First-principles data

LAK run on PtSe2 (platinum diselenide), ultrathin sheet, in-plane uniaxial ε = +1%, ⊥ shortest lattice translation, other dimensions kept constant (remark: doubtful) finished: direction-averaged hole mass mh (harmonic mean) = 2.765 m_0
vdW-DF2 run on CrO3 (chromium(VI) oxide) (space group Ama2, #40) (remark: doubtful) finished: direction-averaged hole mass mh (harmonic mean) = 2.474 m_0
r2SCAN run on Na3VP2Cl2 (space group Fmm2) finished: direction-averaged hole mass mh (harmonic mean) = 1.286 m_0
PBE run on In2Si2O7 (indium disilicate) (space group C2/m, #12), biaxial ε∥ = -1%, (001) plane (remark: doubtful) finished: direction-averaged hole mass mh (harmonic mean) = 2.073 m_0
GFN1-xTB (tight binding) run on hexagonal boron nitride, biaxial ε∥ = -1.5%, (0001) plane (remark: doubtful) finished: direction-averaged hole mass mh (harmonic mean) = 1.215 m_0
AM05 run on AlGaIn2N4 (space group Cm, #8), ε_[100] = +1.5%, uniaxial finished: direction-averaged hole mass mh (harmonic mean) = 0.233 m_0, E_strain = 2.359 meV/atom, longitudinal stress in uniaxial tension (+) or compression (−) = 3.982 GPa
optB88-vdW run on Mo3S3Te5W (space group Cm, #8) finished: direction-averaged hole mass mh (harmonic mean) = 1.960 m_0
optB88-vdW run on Ga2InP3 (space group P3m1), -2.25% biaxial strain in the (0001) plane finished: direction-averaged hole mass mh (harmonic mean) = 0.217 m_0
r2SCAN run on zinc-blende cadmium sulphide (space group F-43m, #216) finished: direction-averaged hole mass mh (harmonic mean) = 0.350 m_0, Γ-point frequency of the computational cell's topmost phonon branch = 286.5 cm⁻¹; vs measured: CdS (wurtzite, P63mc): hole mass 0.8 m_e
PBEsol run on CdV2O6 (cadmium metavanadate) (space group C2/m, #12) finished: direction-averaged hole mass mh (harmonic mean) = 2.570 m_0
LDA run on GeSi3 (space group P3m1, #156), biaxial ε∥ = -1.5%, (0001) plane (remark: doubtful: the gap is so narrow that the bands may be inverted) finished: direction-averaged hole mass mh (harmonic mean) = 0.217 m_0
PBEsol run on Cd3SeTe3Zn (space group R3m, #160), at p = 1 GPa finished: direction-averaged hole mass mh (harmonic mean) = 0.149 m_0
PBEsol run on As2Br3Ca6Cl3 (space group Pmmm, #47), biaxial ε∥ = -3%, (001) plane finished: direction-averaged hole mass mh (harmonic mean) = 0.335 m_0, E_strain = 19.09 meV/atom, mean in-plane stress σ∥ (positive = tensile) = -3.776 GPa
PBE run on Ca6GaN5 (space group P63/mcm, #193), lattice parameters set to Sr6GaN5 values (remark: doubtful) finished: direction-averaged hole mass mh (harmonic mean) = 2.591 m_0
PW91 run on Bi2Te2S, sheet, +1.2% uniaxial strain along a shortest lattice vector finished: direction-averaged hole mass mh (harmonic mean) = 0.331 m_0
PBEsol+SOC run on α-LiH2N (space group I-4) finished: direction-averaged hole mass mh (harmonic mean) = 3.914 m_0